Calculated properties

Calculations on orthorhombic ordered In0.5Ga0.5N (Pmc21, #26) with DFT (PBEsol) yield a lowest optical phonon at the zone centre (negative if imaginary) of 87.91 cm⁻¹.

With MACE-MPA-0 (machine-learned potential), we obtain for monoclinic SrAg4PbO4 (C2, #5) a lowest optical phonon at the zone centre (negative if imaginary) of 34.07 cm⁻¹.

With DFT (PBEsol), we obtain for GaAl2PAs2 (P3m1) (at 2 GPa) a lowest optical phonon at the zone centre (negative if imaginary) of 59.37 cm⁻¹ and a mean electronic relative permittivity of 10.09.

Calculations on CuAu-ordered GaAlAs2 (P-4m2) with PET-MAD-S 1.6 (machine-learned potential) yield a lowest optical phonon at the zone centre (negative if imaginary) of 91.76 cm⁻¹.